First-principles data

| compound | space group | functional | remark | magnetization M [Bohr magnetons per atom] |
|---|---|---|---|---|
| Na4CaWN4 | Cm | r2SCAN meta-GGA | - | 0.00 |
| RbY7Te20 | Cm | r2SCAN+rVV10 | - | 0.00 |
| Hf5Ge3Si2O20 | I-4 | r2SCAN meta-GGA | - | 0.00 |
| orthorhombic Ag3Sn | - | r2SCAN+rVV10 | - | 0.00 |
| orthorhombic BaO6V2W | Amm2 | r2SCAN meta-GGA | - | 0.00 |
| monoclinic GaO8V3 | Cm | r2SCAN+U+rVV10 | the magnetic order is undecided | 0.17 |
| CaGd3Tb4N8 | I4/mmm | r2SCAN meta-GGA | 4f moments left out | 1.25 |
| tetragonal Al2HgS4 | I-42m | r2SCAN+rVV10 | - | 0.00 |
| tetragonal Cu22NaPt3 | P4/nmm | r2SCAN meta-GGA | - | 0.00 |
| triclinic Ag8O27Ru8 | P1 | r2SCAN meta-GGA | the magnetic order is undecided | 0.09 |
| orthorhombic AuEr2 | Pnma | r2SCAN meta-GGA | 4f moments left out | 0.00 |
| monoclinic LuO9Sb3 | P21/m | r2SCAN meta-GGA | - | 0.00 |
| trigonal GeSTl | P-3m1 | vdW-DF3-opt2 | - | 0.00 |
| rhombohedral GaGeS | R-3m | optB86b-vdW | - | 0.00 |
| orthorhombic Al3FeRu2 | Cmmm | r2SCAN meta-GGA | - | 0.00 |
| tetragonal C2La2O7 | P42/m | r2SCAN+rVV10 | - | 0.00 |
| orthorhombic lead tetraborate | Pmn21 | r2SCAN meta-GGA | - | 0.00 |
| eta-carbide-type OZn3Zr3 | - | r2SCAN meta-GGA | - | 0.05 |
| monoclinic In8MgSc7Te16 | C2/m | r2SCAN+rVV10 | - | 0.00 |
| tetragonal Cs3F16K3Mg5 | I4mm | r2SCAN+rVV10 | - | 0.00 |
| tetragonal NOY2 | I41/amd | r2SCAN+rVV10 | - | 0.00 |
| tetragonal C2MoTa | P4/mmm | r2SCAN meta-GGA | - | 0.00 |
| monoclinic Ga16Ni7PtS32 | C2/m | r2SCAN+U+rVV10 | - | 0.00 |
| rhombohedral AlFeLa2O6 | R32 | r2SCAN meta-GGA | - | 0.00 |